Simulation summary

1. amorphous Si4O5N2, reaction Si-O + HCl → Si-Cl + H-O of one molecule with one Si-O bond, at one 1.64 Å bond picked for a low transition state and for a low product, with the attacked Si bonded to 3 O and 1 N, and the leaving O to 2 Si at an angle of 94° to the bond, in the product: r2SCAN+rVV10 (remark: a learned potential made the glass) Si···O separation of the attacked centre and the leaving atom 2.63 angstrom, distance between the attacked Si and the Cl of the molecule 2.08 angstrom, d(Cl_molecule–H_transferred) 2.79 angstrom, distance between the leaving O and the transferred H 0.97 angstrom
2. ordered In0.25Al0.75P in P-43m, #215, substitutional vanadium on the aluminum site, ordered alloy, at the chemical-potential limit that minimizes the defect formation energy, μ_V = -1.09 eV and μ_Al = -0.74 eV referenced to the elements: r2SCAN with HSE06 band edges (remark: not checked against measurements) charge-state +2 formation energy (EF at the VB maximum) 1.08 eV, charge-state +1 formation energy (EF at the VB maximum) 0.97 eV, charge-state 0 formation energy (EF at the VB maximum) 1.46 eV, charge-state -1 formation energy (EF at the VB maximum) 3.45 eV, charge-state -2 formation energy (EF at the VB maximum) 6.40 eV, E_form (EF at midgap) 1.46 eV
3. vitreous As2Se3, one NH3 molecule, at the minimum-energy site of one simulation cell, centre 2.2 Å from the closest atom of the guest-free glass, closest contact N···As = 2.38 Å: r2SCAN on r2SCAN+rVV10 geometries (remark: not checked against measurements; a learned potential made the glass; counted from a lower form of the glass) E_sol (vs. free gas, < 0 if bound) -0.36 eV
4. shorted metal-ferroelectric-metal structure of Pca2_1 ZrO2(001) with Mo(110) as top and bottom electrodes, 8 cation planes thick, bcc Mo strained to fit the film, abrupt single-domain model, polarization counted from cubic fluorite, with 1/2 N added for each outermost cation at its top interface, polarized away from the top interface: TASK on r2SCAN+rVV10 geometries (remark: not checked against measurements) electric field in the film perpendicular to the interfaces (positive in the polarisation direction) -0.5 MV/cm
5. amorphous ternary oxide containing gallium and zinc in a mole ratio of 2 to 1, O atom (neighbours Ga at 1.80 Å (which has 4 O), Ga at 1.81 Å (4 O), Zn at 2.01 Å (4 O)), pristine, quenched model 3, 1 eV broadening, energies calibrated against the measured ZnO peak: LAK with a full core hole on r2SCAN geometries (remark: not checked against measurements; a learned potential made the glass) O K-edge σ_abs at peak 1 of 3 1.06 Mb, O K-edge XANES peak height (absolute cross section, 2nd of 3 peaks) 1.05 Mb, photoabsorption cross-section σ at the 3rd of 3 O K-edge peaks 0.42 Mb
6. bare Ta(110), surface Ta atom (bonded to 10 Ta, and to O and Ru of the adsorbate; 0.1 Å above the adsorbate-free surface's top heavy atom) beside reacted RuO4 (split into ORu (on Ta) and 3 × O (on Ta)), coverage 0.81 per nm²: r2SCAN on r2SCAN+rVV10 geometries (remark: other products may be lower) Q_Bader of Ta (ground state) 0.62 e, Bader atomic charge q(Ta) in the core-hole final state, hole charge counted -0.12 e
7. h-BN in P63/mmc, Al on B's site next to Si on B's site, at the measured lattice, charge 0, spin 1/2, about C1 symmetry, nucleus: B with 3 N at 1.43 to 1.46 Å, 2.62 Å from the atom with the most spin: HSE06 hybrid DFT (remark: in a test radical the isotropic part was over 25% off the all-electron value) boron-11 hyperfine tensor eigenvalue closest to zero -0.36 MHz, ¹¹B principal hyperfine component A2 (intermediate in magnitude) -1.83 MHz, largest-magnitude principal value of the ¹¹B hyperfine tensor -2.57 MHz, core spin-polarisation contribution to the ¹¹B Fermi contact term -0.24 MHz
8. PtAl2 in Fm-3m, #225, C1 (fluorite) structure, fully relaxed tensile deformation in the [210] direction: DFT (PBEsol) true stress σ at a tensile strain of 1% 1.10 GPa, true stress σ at a tensile strain of 2.5% 2.75 GPa, true stress σ at a tensile strain of 5% 5.61 GPa, true stress σ at a tensile strain of 7.5% 8.25 GPa
9. O3 adsorbate on the Rh(211) slab with a pre-existing adlayer of 1.7 Cp rings/nm², 1.78 nm² surface supercell: rev-vdW-DF2 (remark: an adsorbed state may be short-lived; it may split as it lands; the search may have missed a lower arrangement of the layer) nearest-neighbour O_ads–Rh_surf distance 1.92 angstrom, longest O–O bond in the adsorbed species 1.45 angstrom
10. (101) face of ZrO2 in the monoclinic P21/c phase, in H2O at Δμ = -1.5 eV (reference: free H2O molecule at 0 K), lowest-γ termination found: r2SCAN+rVV10 (remark: not checked against measurements) surface water coverage 4.8 H2O per nm²
11. zircon (ZrSiO4), yttrium-yttrium pair (Y_Zr–Y_Zr), charge -1, spin 1/2, about Cs symmetry, nucleus: O with 1 Si at 1.62 Å, 1 Zr at 2.11 Å and 1 Y at 2.39 Å, 2.85 Å from the atom with the most spin, mean of 2 alike: DD-PBE0 on HSE06 geometries ¹⁷O hyperfine coupling (Axx + Ayy + Azz)/3 -2.79 MHz, ¹⁷O anisotropic hfi parameter (A∥ − a)/2 -3.94 MHz, e²qQ/h for ¹⁷O -3.23 MHz, net unpaired spin inside the atomic Voronoi polyhedron 0.020 electrons
12. bare Mo(110), band of the Si-Cl stretch of Cl bonded to Mo and Si (mixed with the Mo-Si stretch of Si bonded to three Cl and Mo; one mode per cell) at the reacting site after the step SiCl4 → SiCl3* + Cl*, 1.1 nm² cell: DFT (PBEsol) (remark: the product may have lower forms) average bond length for the stretching mode 2.191 angstrom
13. N diffusion along the coincidence interface of Ir(111) with N-terminated WC-type TaN(0001), 16:13 coincidence cell, rotation angle 13.9°, TaN strained by 2.7% and 2.7%: RPBE (remark: the same calculation in r2SCAN missed its lab check; an idealized interface; some host atoms leave their sites in the lowest form) migration activation energy Em of the N interstitial along [-101] 1.02 eV, migration activation energy Em of the N interstitial along [1-21] 1.02 eV
14. the reaction MoBr4* → MoBr3* + Br* on Si-terminated tetragonal MoSi2(112) precovered with 6.5 CH3 per nm², 1.24 nm² cell: harmonic transition-state theory on RPBE//rev-vdW-DF2 (remark: the layer has a lower arrangement that the search missed; the surface itself rearranges; the layer rearranges into a higher form than its reference, and a lower one may exist; may include a further rebuilding of the surface; may be too fast, as any rise to the separated fragments isn't counted) log10 of the reactive sticking probability at 300 °C, assuming no blocking by the layer -41.2
15. reaction Al(acac)Cl* → Al(acac)* + Cl* on Al-terminated Ni2Al3(10-11), acac: acetylacetonate: harmonic transition-state theory on RPBE//rev-vdW-DF2 (remark: the saddle has no imaginary mode on a rigid slab) log10 kf(200 °C) in s⁻¹ 3.9, log10 kf(300 °C) in s⁻¹ 5.4, log10 kf(400 °C) in s⁻¹ 6.5, log10 of the backward rate constant in site⁻¹ s⁻¹ at 300 °C and unit coverages 7.9
16. initially clean Al(110) with 4.4 Br atoms added per nm², recoil ejection of AlBr from the surface, COM kick to AlBr along the outward normal, 7 Al-Al bonds to slab, group's Al at depth 2.31 Å from topmost atom, A_cell = 0.90 nm², T = 0 K: PBEsol on r2SCAN geometries (remark: the same calculation in r2SCAN missed its lab check on differences between elements' cohesive energies) energy required to fully detach neutral AlBr without re-optimisation of either fragment 2.58 eV
17. breakdown of CH2C(C)CH already adsorbed on Al/Ru-terminated RuAl(110) into CH2CC* and CH*: RPBE//rev-vdW-DF2 (remark: not checked against measurements) reaction energy with each species adsorbed separately -0.52 eV
18. V_O–H pair near the orthorhombic Hf0.5Zr0.5O2(100)/amorphous SiO2 heterointerface, 3.0 Å from interface 1, on the orthorhombic Hf0.5Zr0.5O2 side: HSE06 hybrid DFT (remark: one site in one model; not checked against measurements) Eb(H) at constant q = +1 (vs. free H atom, Eb > 0 means bound) 3.60 eV, Eb(H) at constant q = 0 (vs. free H atom, Eb > 0 means bound) 2.78 eV
19. the reaction Ir(CH2CHCH2)(CO)3* → Ir(CH2CHCH2)(CO)2* + CO* on Ir(100): RPBE//rev-vdW-DF2 (remark: it probably has a faster way to split) forward barrier Ea,fwd, referenced to the adsorbed reactant 0.04 eV, transition-state energy relative to the gas-phase reactant -2.95 eV
20. Si(CH3)(OH)2-NHSiH3 cluster model of SiCN at the first transition state of silicon–nitrogen bond scission by H2PO4⁻ in water, 3 further explicit waters, etchant at 1 mol/L, associative path; at this point: Si-O forms: B3LYP-D4/C-PCM Si-N bond distance (bond to the leaving group) 1.909 angstrom, magnitude of the unstable-mode frequency 76 cm-1, length of the partially formed Si-O bond 2.507 angstrom, angle between the incoming and leaving groups at the reaction center 178 degrees
21. slab model of the orthorhombic Pca21 Hf0.5Zr0.5O2 (011) surface (free-standing, 8 cation layers), polar axis: c, ordering: alternate Hf/Zr planes, surface substitution: O → NH, count on each face: 3 per 37 Å² cell: r2SCAN+rVV10 (remark: not checked against measurements; includes the effect of the field from its faces' net charge; it may have no barrier to the lower form; only metastable) excess normal force per unit width per face along the 5.25 Å cell edge (positive in tension) 0.40 N/m, abs. excess shear stress (per face, along the 5.25 Å cell axis) 0.23 N/m
22. silylated a-SiO2 (OSiMe3: 2.1 nm⁻², OH: 2.1 nm⁻²), etch step (*O)3Si(OH) + HF(g) + HF(g) → (*O)3SiF + HF(g) + H2O(g) (HF replacing OH, with a second HF as the proton's relay), initial d(Si-O) = 1.60, 1.61, 1.62, 1.65 Å at the reacting Si, 1.62 Å bond broken, cell area 1.45 nm²: r2SCAN+rVV10 (remark: one patch of a glass that a learned potential made; one site of one small amorphous model) bond length d_Si–F in the product for the bond formed in the reaction 1.58 angstrom
23. cubic GaAs, calcium interstitial defect (Ca_i), at the global minimum of its migration energy profile: HSE06 hybrid DFT (remark: the same calculation in r2SCAN missed its lab check) principal value of the isotropic elastic dipole tensor, P, for q = +2 and EF = E_VBM (positive = expansive) 12.7 eV
24. AuAl2 in Fm-3m, Zn on Al's site, rich limits set by the pure elements or spontaneous vacancies, ignoring other compounds: PBEsol on r2SCAN geometries (remark: not checked against measurements) dissolution energy of Zn from bulk Zn (Au-rich) -0.21 eV, dissolution energy of Zn from bulk Zn (Al-rich) 0.47 eV
25. GeH4 adsorbed at the a-HfO2 surface with an F density of 6.7 per nm², 0.84 intact molecules per nm²: rev-vdW-DF2//r2SCAN+rVV10 (remark: not checked against measurements; one small patch, and a learned potential made the glass; the surface is metastable, as it has a lower form) adsorption energy, negative when adsorption is favourable -0.39 eV
26. gas-phase dissociative electron attachment e⁻ + LaH(OEt)2 → La(OEt)2 + H⁻: r2SCAN-D4//ωB97X-D3(BJ) (remark: not checked against measurements) minimum energy thermochemically required for the reaction at 0 K 1.99 eV
27. unsupported (-111) nanosheet comprising 6 cationic layers of m-ZrO2 (P21/c), with 2 H2O taken up on each face, doped with 1 Ti for Zr per 44 Å² cell, dopants in the second cation layer: one-shot HSE06 on r2SCAN+rVV10 orbitals and geometries (remark: not checked against measurements; sensitive to the arrangement of H; the k-mesh can miss a band edge) IP (surface near the dopants) 7.44 eV, energy from the valence band maximum to the vacuum level at the far face 7.25 eV, electron affinity (E_vac − EC), near-dopant face 2.31 eV, E_vac − E_CBM at the far surface 2.12 eV, calculated Eg (counting any surface states) 5.13 eV
28. amorphous indium gallium zinc oxide with an atomic ratio of In:Ga:Zn = 4:1:1, O atom (bonded to 3 In and 1 Ga; 3.15 Å from the defect) at an O vacancy (charge 0; the missing O was bonded to 4 In; nearest metals In at 1.8 Å, In at 2.1 Å, In at 2.2 Å, In at 2.8 Å and In at 3.5 Å): HSE06 on r2SCAN geometries (remark: such values missed their lab check; a learned potential made the glass; includes a lasting rearrangement of the glass) C_Q(¹⁷O) -4.14 MHz
29. Si22C22O33H66 supercell representing low-k OSG (SiCOH) with one terminal methyl per Si, reaction Si-CH3 + H2S → Si-SH + CH4 of one molecule with one Si-CH3 bond, lowest-lying among such bonds considered: rev-vdW-DF2 on r2SCAN+rVV10 geometries (remark: the same calculation in r2SCAN+rVV10 missed its lab check on reaction energies; the glass is a bond-switching model) E_products − E_reactants (free molecule and empty glass as reactants, byproduct removed to the gas phase) -0.78 eV
30. amorphous ternary oxide containing indium and zinc in a mole ratio of 1 to 5, Zn atom (bonded to 4 O at 1.89 to 2.06 Å), quenched, defect-free, sample ID 4: LAK on r2SCAN geometries (remark: such values missed their lab check; a learned potential made the glass) ⁶⁷Zn quadrupole coupling constant (C_Q) 31.9 MHz
31. gas-phase transition state leading from Pt(CH3)2(CO)2 and SiH2Cl2 to the oxidative-addition product PtH(SiHCl2)(CH3)2(CO)2, singlet reaction channel: ωB97X-D3(BJ) length of the Si-H bond being cleaved 1.64 angstrom, Mayer bond order for the Si-H bond being cleaved 0.69, r_Pt–Si (forming bond) 2.53 angstrom, forming-bond Pt-Si Mayer BO 0.38, r_Pt–H (forming bond) 1.78 angstrom, forming-bond Pt-H Mayer BO 0.25
32. PF3(ads) → PF2(ads) + F(ads) on CoSi2(110) with mixed Co/Si termination: r2SCAN+rVV10//rev-vdW-DF2 (remark: the same calculation in rev-vdW-DF2 missed its lab check) forward barrier Ea,fwd, referenced to the adsorbed reactant 0.93 eV, transition-state energy relative to the gas-phase reactant -0.86 eV